Simulation summary

Formula	Case	Theory	Remark	Core-level Cl 2p3/2 binding energy (from the Fermi level, calibrated to one measured line) [eV]
CoSi2(111) (bare, Si-Co-Si termination)	Cl atom (in Cl3Hf; bonded to Hf, and to Si of the surface; one of 2 alike) of reacted HfCl4 (split into Cl3Hf (on Co and Si) and Cl (on Co and Si)), coverage 0.91 per nm²	RPBE ΔSCF on r2SCAN+rVV10 geometries	its lab check passed, but had no case like this; other products may be lower	198.81